| Formula | Functional | Zr-N distance to the leaving ligand in the reactant [Å] | Total Wiberg-Mayer bond order to the leaving ligand | Relaxed force constant of the bond that breaks [N/m] | Bader charge on the leaving ligand in the reactant [e] | Electronic dissociation energy to unrelaxed fragments [kJ/mol] |
|---|---|---|---|---|---|---|
| gas-phase reaction Zr(MeCp)(NH2)3 → Zr(MeCp)(NH2)2 + NH2 | PBE0-D3(BJ) | 2.056 | 1.02 | 280 | -0.62 | 436 |
| the gas-phase reaction ZrCl3(NEt2) → ZrCl3 + NEt2 | PBE0-D3(BJ) | 1.967 | 1.15 | 366 | -0.42 | 416 |
| the gas-phase reaction ZrMe(NMe2)3 → ZrMe(NMe2)2 + NMe2 | PBE0-D3(BJ) | 2.035 | 1.00 | 289 | -0.58 | 402 |